First-principles data

Within HSE06 hybrid DFT, La/Mo co-substituted Pca2₁ ZrO2 (La on 6.25% of cation sites, Mo on 3.12% of cation sites) (zero stress, one Zr29La2MoO64 special quasirandom structure (SQS)) (remark: not checked against measurements) is found to have a mean optical permittivity of 4.68.